anatase TiO2 [I41/amd], Ni on Ti's site, charge -2, spin 1, about D2d symmetry, nucleus: Ti with 6 O at 1.86 to 2.03 Å, 2.99 Å from the atom with the most spin, mean of 4 alike by DFT-HSE06 (remark: not checked against measurements) => e²qQ/h of ⁴⁷Ti -8.09 MHz, quadrupole asymmetry parameter 0.34